Relaxed structures from a DFT study of interstitial O near the interface of SiO2 on Si(111)

They can include metastable forms and reference structures, such as a clean host or a free molecule. Learned potentials proposed many of the starting structures, and made any amorphous part.

A periodic cell (H6O86Si182, charge -2), relaxed in r2SCAN:
274
Lattice="11.5491 0 0 0 13.3358 0 -0.2515 0.7446 30.4363" pbc="T T T"
Si 9.482 3.664 0.505
Si 1.882 10.187 0.631
Si 7.625 0.194 0.654
Si 11.459 0.295 0.704
Si 3.78 0.368 0.726
Si 1.936 3.486 0.699
Si 5.604 10.343 0.712
Si 9.575 10.264 0.684
Si 5.635 3.557 0.843
Si 0.021 6.892 0.751
Si 3.761 6.922 0.769
Si 7.596 6.86 0.864
Si 1.882 12.437 1.247
Si 11.409 2.575 1.271
Si 7.637 2.456 1.401
Si 7.58 9.169 1.369
Si 1.894 5.723 1.512
Si 9.585 5.812 1.489
Si 3.766 9.135 1.537
Si 11.494 9.134 1.475
Si 5.671 12.539 1.508
Si 9.553 12.476 1.48
Si 5.654 5.784 1.591
Si 3.753 2.465 1.758
O 0.38 0.54 2.89
Si 0.018 2.13 3.637
Si 1.579 12.742 3.607
Si 7.663 2.457 3.795
Si 7.603 9.148 3.77
Si 11.477 9.138 3.835
Si 9.481 12.444 3.843
Si 1.817 5.725 3.878
Si 5.688 5.822 3.924
Si 9.619 5.763 3.853
Si 3.757 9.182 3.887
Si 5.599 12.469 3.87
Si 3.833 2.502 4.058
Si 9.562 1.349 4.601
Si 11.467 4.489 4.571
Si 7.646 4.688 4.588
Si 1.844 7.986 4.59
Si 9.535 8.017 4.569
Si 5.69 8.058 4.619
Si 7.553 11.356 4.591
Si 11.455 11.371 4.584
Si 3.562 11.451 4.553
Si 5.761 1.349 4.658
Si 3.776 4.731 4.718
Si 1.943 1.408 4.822
Si -0.057 4.683 6.927
Si 1.851 8.025 6.949
Si 9.556 8.035 6.949
Si 3.759 11.38 6.925
Si 11.479 11.369 6.944
Si 5.74 1.355 7.01
Si 9.566 1.366 6.961
Si 3.786 4.709 7.049
Si 7.652 4.699 6.952
Si 5.713 8.055 6.98
Si 7.617 11.353 6.956
Si 1.889 1.374 7.132
Si 9.571 3.59 7.743
Si 11.482 6.905 7.735
Si 1.845 10.25 7.734
Si 9.555 10.26 7.747
Si 3.816 0.233 7.82
Si 7.657 0.234 7.767
Si 11.473 0.243 7.782
Si 1.846 3.614 7.818
Si 5.734 3.59 7.759
Si 3.782 6.942 7.768
Si 7.631 6.926 7.756
Si 5.68 10.279 7.758
Si 5.742 3.591 10.106
Si 9.565 3.597 10.094
Si -0.053 6.93 10.101
Si 3.789 6.933 10.118
Si 7.635 6.929 10.127
Si 1.839 10.238 10.092
Si 5.709 10.267 10.121
Si 9.56 10.261 10.12
Si 7.644 13.571 10.121
Si 11.462 13.574 10.141
Si 3.808 0.248 10.177
Si 1.861 3.608 10.156
Si -0.079 2.478 10.89
Si 3.81 2.509 10.894
Si 7.66 2.46 10.886
Si 1.87 5.827 10.929
Si 5.701 5.804 10.908
Si 9.575 5.823 10.881
Si -0.081 9.136 10.936
Si 3.773 9.155 10.883
Si 7.637 9.16 10.914
Si 1.85 12.452 10.887
Si 5.73 12.471 10.958
Si 9.538 12.469 10.964
Si -0.07 2.481 13.234
Si 3.829 2.538 13.241
Si 7.675 2.458 13.236
Si 9.594 5.828 13.23
Si 3.772 9.152 13.224
Si 1.842 12.438 13.233
Si 1.888 5.822 13.288
Si 5.698 5.795 13.271
Si -0.088 9.13 13.319
Si 7.649 9.164 13.28
Si 5.726 12.477 13.32
Si 9.514 12.48 13.34
Si 1.897 1.366 13.853
Si 7.673 4.693 13.938
Si 5.729 1.4 14.03
Si -0.044 4.7 14.031
Si 5.704 8.042 13.959
Si 3.778 11.355 14.038
Si 9.583 1.382 14.123
Si 1.875 8.039 14.069
Si 9.522 8.009 14.131
Si -0.109 11.367 14.077
Si 3.779 4.726 14.191
Si 7.606 11.346 14.21
Si 1.938 1.344 16.138
Si 7.701 4.662 16.253
Si 5.701 8.043 16.279
Si 5.727 1.414 16.373
Si -0.01 4.711 16.38
Si 1.893 8.042 16.425
Si 3.748 11.343 16.386
Si 11.383 11.361 16.437
Si 9.615 1.407 16.519
Si 9.487 7.945 16.527
Si 3.783 4.733 16.643
Si 7.563 11.328 16.636
Si 3.81 13.585 17.046
Si 1.774 10.28 17.119
Si 0.077 13.62 17.082
Si 1.822 3.451 17.167
Si 5.812 3.641 17.172
Si 9.621 3.68 17.242
Si 7.46 6.793 17.168
Si -0.031 6.929 17.18
Si 7.618 13.646 17.185
Si 3.861 7.051 17.325
Si 5.565 10.157 17.294
Si 9.506 10.155 17.329
H 3.767 13.62 18.526
O 6.934 6.474 18.73
O 0.551 13.785 18.669
O 7.43 0.545 18.814
O 1.531 2.995 18.75
O 6.16 3.875 18.783
O 1.646 10.327 18.756
O 9.727 3.918 18.885
O 4.142 7.443 18.935
O 5.244 9.857 18.913
O 9.58 9.915 18.981
Si 0.16 6.834 19.508
Si 1.207 1.631 19.564
Si 6.573 5.178 19.664
H 1.192 5.846 19.903
Si 4.537 8.732 19.873
O 10.239 6.298 20.046
O 0.597 8.293 20.132
O 8.003 11.665 20.054
Si 9.526 4.835 20.215
Si 1.61 9.57 20.173
Si 8.043 13.271 20.161
O 2.55 1.092 20.284
Si 8.916 10.373 20.381
O 9.55 13.794 20.363
O 7.934 4.907 20.496
O 3.137 9.193 20.544
O 0.141 1.911 20.741
O 5.311 5.394 20.669
O 7.985 9.25 21.071
O 5.527 8.505 21.158
O 1.115 10.649 21.26
O 7.205 13.738 21.424
Si 10.647 0.903 21.456
O 4.787 1.395 21.543
O 10.181 4.171 21.514
O 10.049 10.737 21.454
Si 3.189 1.465 21.711
O -0.143 12.911 21.965
O 2.732 2.961 22.149
Si 6.703 9.192 22.063
Si -0.12 11.298 22.054
Si 5.181 5.542 22.277
Si 6.053 0.891 22.4
O 1.355 6.797 22.611
O 6.304 10.676 22.582
O 10.018 1.8 22.658
O 6.619 6.15 22.673
O 3.917 6.46 22.747
Si 10.447 3.364 22.873
O 2.683 13.771 22.861
H 0.582 7.215 22.995
O 5.12 4.131 23.063
O 6.658 2.061 23.314
O 0.438 3.429 23.268
O 5.592 13.031 23.356
Si 2.004 3.387 23.542
O 7.074 8.453 23.477
Si 2.543 6.346 23.625
O -0.007 10.845 23.585
Si 6.047 11.59 23.893
Si 7.003 6.929 24.023
Si 6.013 3.293 24.116
O 9.691 4.066 24.094
O 2.468 4.809 24.088
Si 2.285 0.7 24.422
O 8.416 6.372 24.614
O 2.362 2.291 24.672
O 0.761 13.594 24.651
O 7.222 4.104 24.777
O 4.82 11.054 24.788
H 9.876 13.061 24.846
O 2.303 10.88 24.949
O 7.35 11.737 24.851
Si 8.643 4.806 25.049
O 2.368 7.162 25.017
Si 0.719 10.596 24.999
O 5.779 6.635 25.063
O 5.051 2.803 25.31
O 0.581 9.034 25.328
O 3.312 13.242 25.38
Si 3.554 11.653 25.599
Si 11.111 13.086 25.626
Si 1.47 7.941 26.121
O 0.032 11.583 26.077
Si 7.549 11.967 26.452
O 9.105 4.69 26.583
Si 5.717 6.24 26.647
O 7.513 13.534 26.825
O 10.929 0.719 26.881
Si 5.053 3.205 26.885
O 8.954 11.292 26.89
O 5.755 4.666 26.986
O 0.343 7.123 26.967
O 7.048 6.953 27.173
O 2.482 8.588 27.205
O 6.366 11.238 27.242
O 3.772 11.416 27.181
O 4.355 6.781 27.289
O 3.571 3.266 27.482
O 5.866 2.081 27.693
O 8.416 2.452 27.698
O 10.632 9.362 27.798
Si 7.282 1.353 27.942
O 10.874 3.177 27.869
Si 9.36 3.738 27.879
O 1.499 1.783 28
O 4.911 9.204 28.025
Si 5.034 10.812 28.015
Si -0.107 1.664 28.089
O 9.471 7.041 28.103
Si 10.91 7.776 28.097
Si 3.767 8.069 28.053
Si 9.302 10.255 28.088
O 8.058 9.214 28.179
Si 7.966 7.605 28.3
Si 2.678 2.653 28.683
O 9.05 4.485 29.277
O 7.33 0.761 29.433
O 10.94 1.001 29.454
O 2.066 3.894 29.539
O 0.023 7.596 29.544
O 9.429 11.076 29.46
O 5.094 11.341 29.522
O 3.568 1.629 29.574
O 3.384 7.676 29.55
H 1.652 10.722 29.586
O 7.259 7.247 29.684
H 5.237 4.338 29.793

A periodic cell (H6O86Si182, charge -2), relaxed in r2SCAN:
274
Lattice="11.5491 0 0 0 13.3358 0 -0.2515 0.7446 30.4363" pbc="T T T"
Si 11.36 0.288 0.488
Si 1.836 10.135 0.493
Si 3.803 0.384 0.614
Si 9.541 3.601 0.557
Si 7.602 0.208 0.651
Si 1.95 3.461 0.724
Si 9.565 10.249 0.682
Si 5.595 10.327 0.7
Si 5.637 3.568 0.834
Si 0.01 6.896 0.755
Si 3.746 6.929 0.757
Si 7.594 6.835 0.855
Si 1.823 12.46 0.876
Si 7.632 2.46 1.403
Si 11.468 2.465 1.414
Si 7.572 9.152 1.363
Si 1.882 5.716 1.501
Si 9.593 5.787 1.484
Si 11.484 9.143 1.489
Si 3.726 9.16 1.516
Si 5.653 12.523 1.495
Si 9.543 12.465 1.47
Si 5.64 5.792 1.596
Si 3.772 2.438 1.741
O 1.704 12.464 2.503
Si 7.634 2.467 3.798
Si 11.47 2.468 3.815
Si 9.572 5.794 3.846
Si 7.603 9.155 3.765
Si 9.545 12.477 3.84
Si 1.859 5.765 3.864
Si 5.67 5.813 3.929
Si 11.474 9.15 3.854
Si 3.746 9.16 3.873
Si 5.664 12.497 3.862
Si 3.768 2.46 4.042
Si 1.812 12.471 4.124
Si 9.548 1.363 4.617
Si 7.631 4.69 4.611
Si 11.476 4.672 4.643
Si 1.838 8.007 4.625
Si 9.53 8.038 4.593
Si 5.692 8.056 4.63
Si 7.607 11.366 4.597
Si 5.731 1.36 4.679
Si 3.766 4.697 4.725
Si 11.415 11.338 4.735
Si 3.781 11.358 4.724
Si 1.811 1.383 4.762
Si 5.72 1.354 7.029
Si 9.55 1.36 6.986
Si 7.635 4.696 6.974
Si 11.48 4.689 7
Si 1.848 8.017 6.982
Si 5.704 8.048 6.994
Si 9.539 8.03 6.974
Si 7.62 11.354 6.973
Si 1.824 1.374 7.098
Si 3.776 4.701 7.059
Si 11.433 11.345 7.068
Si 3.777 11.36 7.069
Si 7.639 0.229 7.778
Si 11.445 0.237 7.823
Si 3.78 0.258 7.817
Si 1.847 3.602 7.831
Si 5.723 3.585 7.773
Si 9.552 3.581 7.762
Si 3.781 6.93 7.78
Si 7.621 6.917 7.772
Si 11.472 6.919 7.762
Si 1.831 10.23 7.783
Si 9.517 10.231 7.814
Si 5.713 10.254 7.809
Si 5.742 3.582 10.118
Si 9.565 3.586 10.114
Si -0.051 6.921 10.124
Si 3.792 6.916 10.13
Si 7.634 6.92 10.145
Si 1.84 10.223 10.133
Si 7.64 13.563 10.132
Si 3.789 0.255 10.181
Si 1.861 3.594 10.171
Si 9.549 10.243 10.172
Si 5.722 10.254 10.162
Si 11.454 13.568 10.176
Si 7.661 2.449 10.889
Si -0.075 2.47 10.908
Si 3.814 2.504 10.905
Si 1.874 5.812 10.93
Si 5.707 5.791 10.916
Si 9.577 5.812 10.887
Si 3.782 9.137 10.893
Si 1.849 12.444 10.896
Si 5.722 12.47 10.949
Si -0.08 9.121 10.956
Si 7.639 9.139 10.951
Si 9.533 12.459 10.979
Si 7.683 2.445 13.239
Si -0.059 2.472 13.249
Si 9.601 5.815 13.235
Si 3.782 9.136 13.232
Si 1.844 12.428 13.242
Si 3.835 2.53 13.252
Si 1.896 5.808 13.29
Si 5.707 5.78 13.279
Si -0.084 9.114 13.334
Si 7.654 9.149 13.307
Si 5.724 12.471 13.315
Si 9.516 12.471 13.353
Si 1.91 1.352 13.855
Si 7.685 4.677 13.934
Si 5.739 1.389 14.025
Si -0.034 4.689 14.029
Si 5.712 8.024 13.961
Si 3.785 11.34 14.027
Si 9.595 1.372 14.122
Si 1.886 8.023 14.064
Si 9.532 7.991 14.136
Si -0.102 11.354 14.074
Si 3.792 4.715 14.192
Si 7.608 11.338 14.205
Si 1.957 1.333 16.14
Si 7.719 4.648 16.249
Si 5.715 8.031 16.276
Si 5.741 1.403 16.366
Si 0.002 4.7 16.378
Si 1.908 8.029 16.418
Si 3.761 11.33 16.374
Si 11.398 11.353 16.432
Si 9.631 1.399 16.515
Si 9.503 7.932 16.527
Si 3.797 4.724 16.638
Si 7.573 11.322 16.63
Si 3.831 13.569 17.041
Si 1.788 10.266 17.103
Si 0.09 13.613 17.075
Si 1.837 3.444 17.156
Si 5.826 3.631 17.16
Si 9.637 3.669 17.246
Si 7.477 6.783 17.155
Si -0.014 6.915 17.177
Si 7.633 13.64 17.177
Si 3.876 7.041 17.319
Si 5.578 10.148 17.283
Si 9.519 10.147 17.311
H 3.797 13.59 18.522
O 1.535 3.001 18.745
O 6.95 6.47 18.721
O 1.662 10.309 18.743
O 0.545 13.787 18.672
O 7.446 0.551 18.809
O 6.169 3.867 18.777
O 9.741 3.901 18.897
O 4.153 7.436 18.933
O 5.257 9.853 18.907
O 9.593 9.915 18.969
Si 0.174 6.82 19.503
Si 1.209 1.636 19.552
Si 6.581 5.175 19.646
H 1.205 5.836 19.91
Si 4.545 8.729 19.861
O 10.256 6.282 20.056
O 0.61 8.28 20.135
O 8.025 11.675 20.051
Si 9.528 4.827 20.217
Si 1.623 9.557 20.159
Si 8.055 13.28 20.155
O 2.56 1.102 20.267
Si 8.93 10.376 20.363
O 9.553 13.82 20.379
O 7.935 4.905 20.492
O 3.148 9.186 20.543
O 5.313 5.403 20.648
O 0.161 1.918 20.75
O 7.991 9.26 21.058
O 5.532 8.51 21.157
O 1.129 10.644 21.244
O 10.06 10.729 21.445
O 7.209 13.733 21.423
Si 10.665 0.91 21.46
O 4.798 1.414 21.532
O 10.151 4.169 21.541
Si 3.199 1.475 21.689
Si 6.71 9.204 22.046
Si -0.108 11.293 22.029
O -0.133 12.906 21.952
O 2.732 2.961 22.151
Si 5.182 5.551 22.251
Si 6.056 0.894 22.388
O 1.355 6.758 22.615
O 6.315 10.687 22.579
O 10.056 1.795 22.686
O 6.616 6.159 22.658
O 3.918 6.46 22.743
O 2.706 13.769 22.838
Si 10.45 3.369 22.893
O 5.126 4.133 23.028
H 0.563 7.151 22.986
O 6.658 2.057 23.318
O 0.443 3.478 23.276
O 5.582 13.039 23.348
Si 2.008 3.391 23.542
O 7.084 8.467 23.463
Si 2.55 6.332 23.626
O 0.005 10.838 23.565
Si 6.048 11.601 23.884
Si 7.003 6.944 23.999
Si 6.007 3.302 24.091
O 9.698 4.049 24.141
O 2.503 4.797 24.107
Si 2.287 0.689 24.387
O 8.414 6.381 24.593
O 0.765 13.563 24.591
O 2.339 2.276 24.666
O 7.211 4.117 24.759
O 4.828 11.057 24.788
H 9.869 13.039 24.805
O 2.309 10.857 24.946
O 7.344 11.765 24.855
Si 8.627 4.819 25.043
O 5.779 6.66 25.045
O 2.364 7.154 25.02
Si 0.723 10.582 24.976
O 5.034 2.835 25.29
O 0.57 9.025 25.321
O 3.299 13.235 25.366
Si 3.552 11.649 25.584
Si 11.116 13.066 25.563
Si 1.466 7.938 26.114
O 0.031 11.576 26.052
Si 7.545 11.998 26.452
O 9.023 4.747 26.605
Si 5.716 6.273 26.626
O 10.96 0.722 26.81
O 7.524 13.566 26.831
Si 5.048 3.246 26.858
O 8.946 11.314 26.897
O 5.758 4.7 26.973
O 0.339 7.13 26.977
O 7.037 7.003 27.157
O 2.473 8.598 27.197
O 3.765 11.428 27.173
O 4.352 6.8 27.277
O 6.364 11.274 27.253
O 3.553 3.324 27.446
O 10.906 3.25 27.637
O 5.876 2.131 27.668
O 8.438 2.479 27.733
O 10.621 9.376 27.791
Si 7.282 1.391 27.938
Si -0.117 1.749 27.949
Si 9.385 3.771 27.85
O 1.492 1.784 28.022
Si 3.763 8.086 28.039
O 4.908 9.22 28.015
Si 5.027 10.829 28.006
O 9.46 7.057 28.109
Si 10.901 7.79 28.096
Si 9.298 10.274 28.088
O 8.052 9.238 28.21
Si 7.956 7.626 28.297
Si 2.681 2.693 28.648
O 10.762 1.229 29.32
O 9.23 4.432 29.32
O 7.304 0.791 29.431
O 3.647 1.696 29.488
O 2.018 3.881 29.545
O 0.007 7.622 29.549
O 3.382 7.692 29.54
H 1.603 10.505 29.484
O 9.445 11.098 29.461
O 5.071 11.35 29.518
O 7.249 7.234 29.674
H 5.228 4.348 29.785

A periodic cell (H6O86Si182), relaxed in r2SCAN:
274
Lattice="11.5491 0 0 0 13.3358 0 -0.2515 0.7446 30.4363" pbc="T T T"
Si 1.855 10.099 0.548
Si 7.612 0.172 0.637
Si 9.547 3.568 0.556
Si 11.447 0.234 0.681
Si 1.953 3.429 0.75
Si 0.013 6.843 0.713
Si 3.761 6.875 0.72
Si 9.588 10.231 0.652
Si 5.609 10.305 0.671
Si 3.767 0.332 0.772
Si 5.655 3.537 0.821
Si 7.608 6.809 0.825
Si 1.851 12.327 1.224
Si 7.591 9.135 1.324
Si 7.642 2.424 1.39
Si 11.482 9.076 1.447
Si 11.471 2.47 1.462
Si 1.891 5.694 1.488
Si 9.598 5.758 1.47
Si 3.763 9.094 1.48
Si 9.542 12.442 1.462
Si 5.674 12.493 1.493
Si 5.66 5.764 1.568
Si 3.793 2.451 1.776
Si 1.852 12.122 3.577
Si 7.62 9.21 3.728
Si 7.642 2.442 3.782
Si 11.412 2.642 3.839
Si 1.87 5.792 3.849
Si 9.535 5.827 3.825
Si 3.799 9.082 3.83
Si 11.45 9.07 3.803
Si 5.667 12.502 3.844
Si 9.572 12.492 3.815
O 1.87 0.377 3.878
Si 5.734 5.857 3.897
Si 3.856 2.641 4.066
Si 9.575 1.383 4.614
Si 7.638 4.668 4.598
Si 1.848 8.016 4.604
Si 9.492 8.043 4.579
Si 5.756 8.072 4.615
Si 3.789 11.284 4.598
Si 11.447 11.277 4.574
Si 7.625 11.411 4.589
Si 5.723 1.372 4.678
Si 1.822 1.743 4.747
Si 3.821 4.84 4.739
Si 11.446 4.804 4.663
Si 11.485 11.375 6.94
Si 5.73 1.375 7.019
Si 9.554 1.383 6.973
Si 7.64 4.716 6.959
Si 11.477 4.735 7.008
Si 1.855 8.037 6.961
Si 5.717 8.072 6.977
Si 9.541 8.059 6.957
Si 3.758 11.383 6.965
Si 7.631 11.381 6.955
Si 1.832 1.416 7.063
Si 3.79 4.745 7.063
Si 1.839 10.256 7.749
Si 3.777 0.275 7.772
Si 7.644 0.254 7.776
Si 11.458 0.254 7.774
Si 1.848 3.641 7.819
Si 5.727 3.609 7.771
Si 9.552 3.607 7.759
Si 7.626 6.942 7.768
Si 3.788 6.969 7.786
Si 11.472 6.96 7.767
Si 5.7 10.293 7.762
Si 9.556 10.281 7.756
Si 3.781 0.271 10.144
Si 7.637 0.254 10.128
Si 11.456 0.251 10.138
Si 5.735 3.608 10.115
Si 9.557 3.612 10.108
Si 7.629 6.944 10.137
Si -0.059 6.955 10.127
Si 3.788 6.954 10.133
Si 1.835 10.255 10.106
Si 5.708 10.285 10.125
Si 9.559 10.28 10.128
Si 1.855 3.624 10.159
Si -0.084 2.491 10.89
Si 3.802 2.523 10.892
Si 7.651 2.477 10.895
Si 1.867 5.844 10.932
Si 5.697 5.82 10.919
Si 9.568 5.839 10.89
Si 3.772 9.176 10.889
Si 7.636 9.176 10.917
Si 1.842 12.47 10.888
Si 5.71 12.496 10.939
Si -0.086 9.159 10.953
Si 9.531 12.488 10.969
Si -0.077 2.492 13.236
Si 3.821 2.548 13.241
Si 7.668 2.471 13.243
Si 9.588 5.841 13.238
Si 3.768 9.168 13.23
Si 1.836 12.453 13.236
Si 1.882 5.832 13.292
Si 5.694 5.806 13.28
Si -0.095 9.145 13.331
Si 7.643 9.178 13.283
Si 5.711 12.494 13.308
Si 9.508 12.494 13.345
Si 1.89 1.378 13.854
Si 7.67 4.705 13.944
Si 5.721 1.41 14.029
Si -0.05 4.71 14.033
Si 5.699 8.055 13.959
Si 3.771 11.37 14.04
Si 9.576 1.395 14.127
Si 9.515 8.022 14.136
Si 1.87 8.05 14.069
Si -0.115 11.381 14.08
Si 3.774 4.735 14.193
Si 7.593 11.363 14.202
Si 1.931 1.352 16.139
Si 7.701 4.666 16.258
Si 5.694 8.05 16.277
Si 5.719 1.418 16.372
Si -0.016 4.72 16.383
Si 1.884 8.048 16.424
Si 3.742 11.353 16.389
Si 11.379 11.369 16.439
Si 9.607 1.414 16.522
Si 9.478 7.952 16.532
Si 3.777 4.737 16.642
Si 7.552 11.338 16.63
Si 3.802 13.594 17.046
Si 1.769 10.285 17.118
Si 0.069 13.628 17.08
Si 1.816 3.458 17.166
Si 5.808 3.646 17.163
Si 7.451 6.797 17.168
Si -0.039 6.936 17.181
Si 7.609 13.653 17.188
Si 9.621 3.684 17.253
Si 3.853 7.055 17.319
Si 5.558 10.161 17.294
Si 9.497 10.166 17.32
H 3.758 13.634 18.525
O 0.541 0.46 18.663
O 1.523 3.003 18.745
O 6.918 6.475 18.722
O 7.42 0.547 18.814
O 6.16 3.872 18.77
O 1.65 10.325 18.752
O 9.74 3.913 18.894
O 4.134 7.442 18.925
O 5.241 9.853 18.907
O 9.57 9.936 18.967
Si 0.166 6.833 19.511
Si 1.194 1.64 19.563
Si 6.569 5.174 19.657
H 1.206 5.848 19.886
Si 4.536 8.725 19.87
O 10.25 6.289 20.052
O 0.599 8.294 20.127
O 7.982 11.669 20.059
Si 9.528 4.832 20.226
Si 1.614 9.57 20.172
Si 8.03 13.276 20.165
O 2.535 1.096 20.279
Si 8.907 10.382 20.374
O 9.542 13.791 20.36
O 7.934 4.908 20.48
O 3.14 9.191 20.543
O 0.124 1.922 20.735
O 5.306 5.374 20.663
O 5.534 8.481 21.144
O 7.99 9.242 21.054
O 1.115 10.651 21.254
O 10.045 10.748 21.44
O 7.201 13.76 21.428
Si 10.638 0.905 21.451
O 4.772 1.387 21.543
O 10.155 4.179 21.544
Si 3.174 1.463 21.707
Si 6.712 9.164 22.048
Si -0.123 11.305 22.038
O -0.141 12.917 21.958
O 2.726 2.96 22.149
Si 5.185 5.517 22.271
Si 6.03 0.872 22.402
O 1.37 6.789 22.588
O 6.304 10.639 22.581
O 10.01 1.792 22.661
O 6.633 6.107 22.66
O 3.929 6.444 22.741
Si 10.44 3.352 22.889
O 2.657 13.77 22.857
H 0.581 7.186 22.962
O 5.116 4.109 23.066
O 0.433 3.42 23.273
O 5.563 12.988 23.325
O 6.611 2.013 23.37
Si 2.001 3.384 23.543
O 7.096 8.417 23.455
Si 2.549 6.336 23.607
O -0.018 10.851 23.572
Si 6.035 11.562 23.878
Si 7.016 6.897 24.001
Si 5.991 3.277 24.136
O 9.7 4.025 24.142
O 2.464 4.805 24.09
Si 2.277 0.698 24.419
O 8.416 6.338 24.625
O 2.362 2.287 24.675
O 0.754 13.598 24.681
O 7.217 4.069 24.793
O 4.818 11.027 24.791
O 7.337 11.731 24.842
O 2.294 10.862 24.937
H 9.864 13.072 24.882
O 5.782 6.605 25.034
O 2.377 7.162 24.999
Si 0.711 10.579 24.975
Si 8.635 4.773 25.065
O 0.564 9.017 25.304
O 5.026 2.844 25.356
O 3.309 13.228 25.366
Si 3.545 11.639 25.577
Si 11.112 13.057 25.64
Si 1.464 7.93 26.089
O 0.024 11.55 26.071
Si 7.54 11.951 26.437
O 9.062 4.664 26.621
Si 5.722 6.26 26.621
O 7.514 13.518 26.827
Si 5.089 3.243 26.922
O 0.34 7.104 26.94
O 8.944 11.27 26.881
O 5.798 4.7 27.028
O 10.948 13.97 26.951
O 7.023 7.042 27.135
O 4.346 6.786 27.246
O 2.459 8.584 27.192
O 6.366 11.216 27.241
O 3.76 11.408 27.168
O 3.629 3.305 27.587
O 5.922 2.116 27.715
O 8.493 2.394 27.784
O 10.938 3.17 27.757
O 10.636 9.345 27.798
Si 7.308 1.333 27.944
O 1.561 1.756 27.946
Si 9.415 3.704 27.878
Si -0.043 1.676 28.036
Si 3.748 8.059 28.02
Si 5.02 10.807 27.994
O 9.457 7.029 28.068
Si 10.903 7.751 28.061
O 4.885 9.201 28.055
Si 9.319 10.255 28.082
Si 7.963 7.613 28.28
O 8.075 9.225 28.265
Si 2.692 2.628 28.703
O 9.223 4.405 29.331
O 9.484 11.107 29.443
O 7.323 14.046 29.433
O 11.03 1.141 29.484
O 0.008 7.546 29.517
O 3.364 7.621 29.515
H 1.622 10.622 29.51
O 5.081 11.355 29.504
O 3.536 1.587 29.626
O 1.985 3.805 29.586
O 7.265 7.187 29.656
H 5.245 4.319 29.775
